First-principles data

When Cr2AlC(0001) [P63/mmc]/HfO2(111) [Fm-3m] is calculated with r²SCAN+rVV10 with HSE06 band edges (remark: this method failed a lab check: a barrier's change between two metals on one substrate), the electron barrier is 1.64 eV and the hole barrier is 3.79 eV.
We ran r²SCAN+rVV10 with HSE06 band edges on Ti3Se4(10-10) [P63/m]/ScAlN2(110) [Pmc21] [wurtzite (10-10)] (remark: this method failed a lab check: a barrier's change between two metals on one substrate) and found that its electron barrier is 1.38 eV and its hole barrier is 2.83 eV.
We ran r²SCAN+rVV10 with HSE06 band edges on PtSe2(0001) [P-3m1]/Sc2Se3(001) [Fddd] (remark: this method failed a lab check: a barrier's change between two metals on one substrate) and found that its electron barrier is 0.845 eV and its hole barrier is 0.404 eV.
When TiGe2(010) [Fddd]/Ga2O3(0001) [R-3c] is calculated with r²SCAN+rVV10 with HSE06 band edges (remark: this method failed a lab check: a barrier's change between two metals on one substrate), the electron barrier is 0.989 eV and the hole barrier is 3.65 eV.
We ran r²SCAN+rVV10 with HSE06 band edges on the Cu(110)–monolayer WSSe (Se side down) interface (remark: this method failed a lab check: a barrier's change between two contacts, against spectra) and found that its electron barrier is 0.765 eV and its hole barrier is 1.16 eV.
We ran r²SCAN+rVV10 with HSE06 band edges on Ta(100) [Im-3m]/SrGd2O4(001) [Pnma] (remark: this method failed a lab check: a barrier's change between two metals on one substrate; 4f levels left out) and found that its electron barrier is 0.778 eV and its hole barrier is 4.31 eV.
We ran r²SCAN+rVV10 with HSE06 band edges on R-3m PtCoO2(01-12) on Fd-3m Ge(110) (remark: this method failed a lab check: a barrier's change between two metals on one substrate) and found that its electron barrier is 0.600 eV and its hole barrier is 0.0709 eV.
When Os(0001) [P63/mmc]/AlInAs2(100) [P-4m2] [zincblende (110)], fit 2 is calculated with r²SCAN+rVV10 with HSE06 band edges (remark: this method failed a lab check: a barrier's change between two metals on one substrate), the electron barrier is 0.850 eV and the hole barrier is 0.548 eV.